{"compound": "Mo5Si3", "space_group": "I4/mcm", "system": "silicon antisite on the molybdenum site, Mo 4b site", "method": "PBEsol + dilute-defect thermodynamics", "remark": "not checked against measurements", "effective E_f of the defect in stoichiometric material at low T [eV]": 1.48}
{"compound": "zincite (OZn)", "system": "niobium atom occupying a zinc lattice site, charge state +3, free-carrier scattering neglected, defect concentration 1 × 10²⁰ cm⁻³", "method": "r2SCAN + T-matrix and Boltzmann transport", "remark": "this method missed its lab check on dopants that give free carriers; the change in the bonds probably reaches beyond the atoms calculated; the longest shear waves are probably too slow", "average defect scattering rate of 0.5 THz phonons from mass contrast alone [ns⁻¹]": 0.0022, "average defect scattering rate of 1 THz phonons from mass contrast alone [ns⁻¹]": 0.036}
{"compound": "Si(001)-(2×1):H at an in-plane strain of −3.0%", "system": "reaction PH3(g) + H* → PH2* + H2(g) (exchange with a surface group; the two bonds swap partners) at a surface Si atom, 2.22 nm² supercell", "method": "ωB97M-V//r2SCAN+rVV10", "remark": "not checked against measurements", "energy barrier measured from the adsorbed state [eV]": 2.55, "saddle-point energy relative to the separated reactants [eV]": 2.31, "Ea,rev (from adsorbed products) [eV]": 2.56, "energetic span δE, max(Ej − Ei) with state j after state i, desorption included [eV]": 2.55}
{"compound": "GeNi2Sr", "space_group": "P6_3/mmc", "system": "geometry optimized at the r²SCAN level", "method": "LAK", "average Fermi velocity [×10⁵ m/s]": 6.21}
{"compound": "neutral Ne atom interacting with a neutral Re atom in vacuum", "system": "best candidate found for the electronic ground state", "method": "scalar-relativistic r2SCAN", "ε_HOMO(R = 2 Å) [eV]": -4.45, "ε_HOMO(R = 2.2 Å) [eV]": -4.48, "ε_HOMO(R = 2.4 Å) [eV]": -4.56, "ε_HOMO(R = 2.6 Å) [eV]": -4.64, "ε_HOMO(R = 2.8 Å) [eV]": -4.72, "ε_HOMO(R = 3 Å) [eV]": -4.78}
{"compound": "fluorine interstitial (F_i) in a-In-Ga-Zn-O with In:Ga:Zn = 1:3:2", "system": "site of a three-coordinate fluoride anion at charge -1, F bound to two Zn atoms at 2.07 and 2.24 Å and one Ga at 2.09 Å, Fermi energy at the conduction band edge, with respect to ½F2", "method": "HISS", "remark": "a learned potential made the glass; not checked against measurements; one site in one model", "charged-state formation energy (q = -1) [eV]": -4.24}
{"compound": "amorphous SiO2 with 4.1 OH per nm²", "system": "band of the O-H stretch of hydrogen-bonded OH bonded to Si (one mode per cell) at the reacting site after the step O-H* + O-SiCl3* → (O)2SiCl2* + HCl (earlier: SiCl4 binds at O-H and loses Cl as HCl), 1.5 nm² cell", "method": "DFT-PBEsol", "remark": "such values missed their lab check in r2SCAN+rVV10; one small patch, and a learned potential made the glass; the product may have lower forms", "harmonic normal-mode frequency [cm-1]": 3480}
{"compound": "amorphous In-Ga-Zn oxide (In:Ga:Zn = 3:1:2)", "system": "Ga atom (neighbours O at 1.84, 1.84, 1.87 and 1.87 Å; nearest metal Zn at 2.86 Å; 3.72 Å from the defect) at interstitial H (charge +1; as a hydroxyl; nearest metals Zn at 2.3 Å, Zn at 2.3 Å, Zn at 2.5 Å, In at 2.6 Å and In at 2.7 Å)", "method": "r2SCAN ΔSCF", "remark": "not checked against measurements; a learned potential made the glass; without the cell's charged background, about 0.2 eV higher per unit of positive charge", "Ga 2p XPS binding energy shift vs. the mean over Ga atoms in the defect-free film [eV]": -0.02}
{"compound": "a-TiO2 with an OH site density of 4.1 sites/nm²", "system": "reaction [C4H12NSi]* + Ru(tmm)(CO)3 → [C4H12NSi]Ru(tmm)(CO)2* + CO (Ru(tmm)(CO)3 = tricarbonyl(trimethylenemethane)ruthenium) at a full inhibitor layer of bis(dimethylamino)dimethylsilane (bound by SiMe2(NMe2)2 + H* → SiC4H12N* + C2H7N; 2.0 per nm²), surface cell area 1.46 nm²", "method": "optB88-vdW//r2SCAN+rVV10", "remark": "not checked against measurements; an unconfirmed saddle; one patch of a glass that a learned potential made", "ETS − E(separated reactants) [eV]": 1.08, "reaction barrier from the adsorbed state [eV]": 1.87}
{"compound": "Si–Br bond-breaking reaction in water between HF and the Si(SiH3)3–Br cluster model of halogen-etched Si", "system": "1 further explicit water, etchant at 1 mol/L, associative path", "method": "r2SCAN-D4/SMD//B3LYP-D4", "remark": "this method missed its lab check; no saddle was found, so a constrained structure stands in for it", "relative free energy of TS2 at 25 °C (Si-Br cleavage, separated reactants taken as zero) [kJ/mol]": 87.6}
{"compound": "monoclinic As2Se3", "space_group": "P2_1/c", "system": "germanium atom occupying a selenium lattice site, site 4e (2 × As, mean bond length 2.43 Å)", "method": "DFT-HSE06", "highest stable charge state [e]": 2, "lowest stable charge state q [e]": -2}
{"compound": "neutral Ne atom interacting with a neutral Cr atom in vacuum", "system": "best candidate found for the electronic ground state", "method": "scalar-relativistic r2SCAN", "splitting between the two lowest-energy electron configurations found (R = 0.15 Å) [eV]": 0.78, "splitting between the two lowest-energy electron configurations found (R = 0.2 Å) [eV]": 0.25, "splitting between the two lowest-energy electron configurations found (R = 0.25 Å) [eV]": 0.44, "splitting between the two lowest-energy electron configurations found (R = 0.4 Å) [eV]": 0.65, "splitting between the two lowest-energy electron configurations found (R = 0.45 Å) [eV]": 0.73, "splitting between the two lowest-energy electron configurations found (R = 0.5 Å) [eV]": 0.42}
{"compound": "Ru", "space_group": "P6_3/mmc", "system": "jump of one solute Rh atom into a neighboring Ru vacancy, 2.64 Å hop along (0.33, 0.67, 0.5) in fractional coordinates", "method": "LAK + a wind-force scattering model", "remark": "the same calculation in r2SCAN missed its lab check; its sign is often wrong in transition metals", "wind effective valence times resistivity, K, with the current parallel to the atomic jump (negative sign for a wind force along the electron flow) [μΩ-cm]": 56}
{"compound": "(110)-oriented TiO2/SnO2 superlattice in the rutile structure", "system": "1 and 3 cation planes in turn, stress-free, space group Pm, the ideal rutile cell's axes a ≤ b, single domain at 0 K and fixed strain", "method": "DFT-PBEsol", "remark": "the same calculation in r2SCAN+rVV10 missed its lab check; undoped rutile TiO2 comes out much too soft", "mean static dielectric constant ε0": 26.3, "total (electronic + ionic) out-of-plane dielectric constant": 17.1, "static dielectric constant along a": 17.7, "static dielectric tensor component εbb": 17.7, "static permittivity parallel to the c axis": 43.5}
{"compound": "water attack on cluster-modeled SiO2 (Si(OH)2F-OSiH3) with Si-O bond rupture in aqueous solution", "system": "3 additional explicit water molecules, pure water, associative mechanism", "method": "ωB97M-V/SMD//B3LYP-D4", "remark": "this method missed its lab check; the change with temperature is unreliable", "maximum Gibbs energy rise from the reactants or any minimum to a later transition state at 80 °C [kJ/mol]": 61.4, "log10 of the reaction rate per bond in 1/s from the Eyring equation for pure water at 80 °C": 3.8, "maximum Gibbs energy rise from the reactants or any minimum to a later transition state at 160 °C [kJ/mol]": 75.6, "log10 of the reaction rate per bond in 1/s from the Eyring equation for pure water at 160 °C": 3.8}
{"compound": "gaseous TiCp(NH2)2", "system": "name: diamido(cyclopentadienyl)titanium", "method": "ωB97M-V//ωB97X-D3(BJ)", "contribution of titanium 3d atomic orbitals to the molecular orbital holding the excess electron in the relaxed anion [%]": 83, "contribution of carbon 2p atomic orbitals to the molecular orbital holding the excess electron in the relaxed anion [%]": 7, "rms radius of the added electron's orbital at the anion equilibrium geometry [Å]": 1.4}
{"compound": "intermediate in the aqueous cleavage of the Si-O bond of Si(OH)3-OSi(OH)3 (a cluster model of SiO2) by F⁻ with NH4⁺", "system": "3 further explicit waters, etchant at 1 mol/L, its parts already together, associative path; at this point: adduct", "method": "ωB97M-V/SMD//B3LYP-D4", "Wiberg index of the scissile Si–O bond to the leaving group": 0.55, "IAO net charge q(Si) of the central atom [e]": 1.91, "IAO-derived partial atomic charge on the O being displaced [e]": -1.05, "WBI(Si–F, new bond)": 0.48}
{"compound": "InGaZnO4 (amorphous)", "system": "O atom (bonded to 1 In, 1 Ga and 1 Zn; 3.48 Å from the defect) at interstitial H (charge +1; as a hydroxyl; nearest metals Zn at 2.3 Å, In at 2.5 Å, In at 2.6 Å, Ga at 2.8 Å and Zn at 3.0 Å)", "method": "HSE06 on r2SCAN geometries", "remark": "such values missed their lab check; a learned potential made the glass", "¹⁷O quadrupolar coupling constant C_Q [MHz]": 5.60}
{"compound": "gas-phase ion-pair formation e⁻ + SiMe2(OMe)2 → SiMe2(OMe)⁺ + OCH3⁻ + e⁻", "method": "ωB97M-V//ωB97X-D3(BJ)", "remark": "not checked against measurements", "thermochemical threshold at 0 K [eV]": 9.59}
{"compound": "aqueous cleavage of the Ge-N bond of Ge(OH)3-NHGeH3 (a cluster model of germanium oxynitride) by F⁻", "system": "associative pathway, 3 additional explicit waters, etchant concentration 1 mol/L", "method": "ωB97M-V/SMD//B3LYP-D4", "remark": "this method missed its lab check; in ωB97M-V/SMD it lies below a neighboring minimum, so is no barrier from that side", "Gibbs free energy of TS3 (H transfer) relative to the separated reactants at 25 °C [kJ/mol]": 42.4}
{"compound": "amorphous In-Ga oxide (In:Ga = 1:2)", "system": "O atom (bonded to 2 In and 1 Ga; 1.96 Å from the defect) at an O vacancy (charge +2; the missing O was bonded to 1 In and 2 Ga; nearest metals Ga at 1.8 Å, Ga at 2.2 Å, In at 2.7 Å, Ga at 3.5 Å and Ga at 3.5 Å)", "method": "DFT-r2SCAN", "remark": "such values missed their lab check; a learned potential made the glass; includes a lasting rearrangement of the glass", "¹⁷O quadrupolar coupling constant C_Q [MHz]": 5.49, "quadrupolar asymmetry": 0.49}
{"compound": "[MoCl3(OH)(H2O)2]⁻(aq)", "system": "octahedral quartet, three unpaired electrons", "method": "ωB97M-V/SMD//B3LYP-D4 with no outer waters", "lowest Mo–Cl WBI": 0.51, "largest WBI among the Mo–Cl bonds": 0.58, "Mo–OH Wiberg bond index": 0.65, "smallest Wiberg bond order among the Mo–OH2 bonds": 0.24, "maximum molybdenum–water bond order (Wiberg)": 0.26}
{"compound": "oxidative addition (OA) saddle point of the gas-phase reaction MoI4 + HCl → MoHClI4", "system": "along the singlet reaction coordinate", "method": "ωB97X-D3(BJ)", "unsigned imaginary frequency νi [cm-1]": 590, "Hirshfeld fragment charge (first reactant) [e]": 0.14}
{"compound": "monoclinic O2Zr", "space_group": "P2_1/c", "system": "arsenic atom occupying a zirconium lattice site, charge state -1, free-carrier scattering neglected, defect concentration 1 × 10²⁰ cm⁻³", "method": "r2SCAN + T-matrix and Boltzmann transport", "remark": "this method missed its lab check on dopants that give free carriers; the defect's scattering is probably a little low; the host's anharmonic force constants fit less well than usual", "average rate of phonon scattering by defects at 1.5 THz [ns⁻¹]": 0.95, "average rate of phonon scattering by defects at 2 THz [ns⁻¹]": 3.3, "average rate of phonon scattering by defects at 3 THz [ns⁻¹]": 26, "average rate of phonon scattering by defects at 4 THz [ns⁻¹]": 62, "average rate of phonon scattering by defects at 6 THz [ns⁻¹]": 82, "average rate of phonon scattering by defects at 8 THz [ns⁻¹]": 110}